{"formula": "Ca₂MnAsO₆", "sg": "P2₁/m", "xc": "r2SCAN+U", "abs(C_Q) for As [MHz]": 81.2, "maximum arsenic nuclear quadrupole resonance (NQR) frequency [MHz]": 46.3}
{"formula": "BaIn₂Se₂S₂", "sg": "Cccm", "xc": "r2SCAN+rVV10 shifted to the HSE06 gap", "zero-frequency electronic refractive index": 2.34, "clamped-ion dielectric permittivity ε(∞)": 5.45, "n at 589 nm": 2.47, "optical birefringence (λ → ∞)": 0.210, "birefringence at a wavelength of 589 nm": 0.255, "reciprocal dispersive power": 12}